First-principles data

When AlB2N3 (No. 12) (under 0.5 GPa pressure) is calculated with rev-vdW-DF2, the computed bandgap energy is 2.8 eV.
We ran DFT (PBEsol) on Zr7Nb2 intermetallic (No. 187) and found that its computed bandgap energy is 0.0 eV.
When ordered Sc0.5In0.5N (No. 166) (-2.25% uniaxial deformation along [0001]) is calculated with DFT-LDA, the computed bandgap energy is 1.9 eV.
When β-Si3N4 ((0001) biaxial strain, ε = -2%) is calculated with HSE06@PBE, the computed bandgap energy is 5.4 eV. As measured, unstrained Si3N4 (amorphous) has a band gap of 5.0 eV (298 K).